First-principles data

crystal & space group & theory & result \\
\hline
Cs$_2$CaPuBr$_6$ & Fm-3m & r²SCAN+U & electrons per atom (filled shells, Br 4p) 5.6; band centre from the valence band top (filled shells, Br 4p) -5.08 eV \\
NaAlNpO$_5$ & C2/c & r²SCAN+U & electrons per atom (filled shells, Al 3p) 0.6; band centre from the valence band top (filled shells, Al 3p) -2.96 eV; electrons per atom (filled shells, Np 6d) 1.7; band centre from the valence band top (filled shells, Np 6d) -3.11 eV; electrons per atom (filled shells, Np 5f) 3.5; band centre from the valence band top (filled shells, Np 5f) -1.33 eV \\